InGa$_{2}$AlS$_{6}$ (space group C2/c, monoclinic), neutral In$_{\mathrm{i}}$, 40-atom host supercell, chemical potentials taken from the elemental phases by PET-OMat-S+D3(BJ) (machine-learned potential) -> ΔE$_{f}$ 1.97 eV
TiMo$_{3}$Se$_{2}$Te$_{6}$ (space group P3m1, trigonal), neutral V$_{\mathrm{Se}}$ (next to 3 Mo), 36-atom host supercell, chemical potentials taken from the elemental phases by DFT-LDA (remark: doubtful: it includes the strain energy of another functional's geometry) -> ΔE$_{f}$ 3.28 eV
SrZnSi (space group P6$_{3}$/mmc, hexagonal), neutral C$_{\mathrm{i}}$, 24-atom host supercell, chemical potentials taken from the elemental phases by hybrid DFT (HSE06) (remark: doubtful: it includes the strain energy of another functional's geometry) -> ΔE$_{f}$ 2.98 eV
NbMnPt14 (space group P4/mmm), neutral Pt vacancy (site 5 of 5), 32-atom cell, from the pure elements by PET-OMat-S (machine-learned potential) -> ΔE$_{f}$ 1.34 eV
ScIn$_{6}$GaN$_{8}$ (space group C2/m, monoclinic), neutral Ga$_{\mathrm{In}}$ (site 2 of 3), 32-atom host supercell, chemical potentials taken from the elemental phases by hybrid DFT (HSE06) (remark: doubtful: it includes the strain energy of another functional's geometry) -> ΔE$_{f}$ -0.32 eV
Sr2CaPbS4 (space group P2/m), neutral Ca-on-Sr antisite (site 1 of 2), 32-atom cell, from the pure elements by hybrid DFT (HSE06) -> ΔE$_{f}$ 0.02 eV
HfPt3Se5Te3 (space group P3m1), neutral Se vacancy (site 2 of 5), 36-atom cell, from the pure elements by rVV10 -> ΔE$_{f}$ 1.71 eV
YSnSe$_{2}$O (space group P4/nmm, tetragonal), neutral V$_{\mathrm{Se}}$ (4-fold site), 30-atom host supercell, chemical potentials taken from the elemental phases by r2SCAN+D3(BJ) -> ΔE$_{f}$ 1.48 eV
ordered InAs$_{0.5}$Sb$_{0.5}$ (space group P1, triclinic), neutral V$_{\mathrm{As}}$ (site 2 of 2), 32-atom host supercell, chemical potentials taken from the elemental phases by WC (remark: doubtful: it includes the strain energy of another functional's geometry) -> ΔE$_{f}$ 2.21 eV
Sr$_{2}$Pd$_{4}$GeBi$_{3}$ (space group P$\bar{4}$m2, tetragonal), neutral V$_{\mathrm{Sr}}$, 30-atom host supercell, chemical potentials taken from the elemental phases by DFT (PBEsol) -> ΔE$_{f}$ 3.37 eV
ordered Zr$_{0.5}$Ti$_{1.5}$C (space group P$\bar{3}$m1, trigonal), neutral Zr$_{\mathrm{Ti}}$, 36-atom host supercell, chemical potentials taken from the elemental phases by DFT (PBEsol) -> ΔE$_{f}$ 0.21 eV
NbTi5C6 (space group P-3m1), neutral C vacancy (site 1 of 3), 48-atom cell, from the pure elements by DFT (r2SCAN) -> ΔE$_{f}$ 1.27 eV